DFT results

formula & case & functional & remark & shortest Al–Al bond length [Å] & d$_{max}$(Al–Al) [Å] & Al(surface)-C(adsorbate) bond distance [Å] \\
\hline
pristine Al(111) & surface Al atom (bonded to 6 Al, and to C of the adsorbate; 0.6 Å above the adsorbate-free surface's top heavy atom) beside the adsorbed product of the step AlMe3 → AlMe2* + Me*, θ = 0.91 nm⁻² & r2SCAN+rVV10 & the product may have lower forms & 2.88 & 2.89 & 2.01 \\